PdPtNi6 (space group P-6m2) (spins ferromagnetic) was studied in DFT (PBEsol), where its formation energy from the elements equals 0.00 eV/atom.
Cd₃HgSSe₃ (space group P3m1) was studied in DFT (PBEsol), where its mass density equals 6.077 g cm⁻³, its mean nearest-neighbor separation equals 2.598 Å, its cell parameter a equals 4.272 Å, its length of lattice vector c equals 13.95 Å and its average distance from the Hg site to its 4 nearest neighbors equals 2.602 Å.
Within HSE03, intermetallic FeCu₃ (space group I4/mmm) is found to have a net spin moment of 0.86 μ_B/atom.
Ni₉In₂GaN₃ (nickel indium gallium nitride) (space group P3̄m1) was studied in DFT (PBEsol), where its reflectivity R(λ = 589 nm) equals 39.68 %, its real refractive index (589 nm) equals 3.330, its extinction coefficient κ (λ = 589 nm) equals 1.826, its real refractive index (193 nm) equals 1.299 and its extinction coefficient κ (λ = 193 nm) equals 1.727.
TiMo₂S₂Se₄ (space group P3m1) (-3% uniaxial deformation along [11̄00], cell otherwise fixed) was studied in HSE06+D3(BJ), where its near-Fermi-level density of states (DOS, window half-width ≈ 0.2 eV) equals 0.101 states/eV per atom.
Within SevenNet-0 (machine-learned potential), Cs₂AuAs (cesium gold arsenide) (space group Cmcm) is found to have an atomic volume of 39.1 Å³/atom.
Within SevenNet-0 (machine-learned potential), TaPd (space group P4/nmm) is found to have an elastic constant C11 of 218.6 GPa, an elastic constant C12 of 223.8 GPa, an elastic constant C13 of 180.2 GPa, an elastic constant C33 of 266.4 GPa and an elastic constant C44 of 32.23 GPa.
Within HSE06 hybrid DFT, Zr₂SeS (space group P3̄m1) is found to have a near-Fermi-level density of states (DOS, window half-width ≈ 0.4 eV) of 0.296 states/eV per atom.